Computed values

MgBe4S5 in I-4, #82 | r²SCAN, quasi-harmonic to first order | average linear CTE at 300 K (r2SCAN): 6.9 ppm/K | linear thermal expansivity α averaged from 300 K to 1000 K using the r2SCAN meta-GGA: 8.9 ppm/K | Grüneisen γ (300 K, r²SCAN): 0.89 | α_V B_T (300 K, r²SCAN): 1.76 MPa/K
Mg3Ni20P6 in Fm-3m, #225 | r²SCAN, quasi-harmonic to first order | average linear CTE at 300 K (r2SCAN): 11.3 ppm/K | linear thermal expansivity α averaged from 300 K to 1000 K using the r2SCAN meta-GGA: 12.4 ppm/K | Grüneisen γ (300 K, r²SCAN): 1.92 | α_V B_T (300 K, r²SCAN): 6.17 MPa/K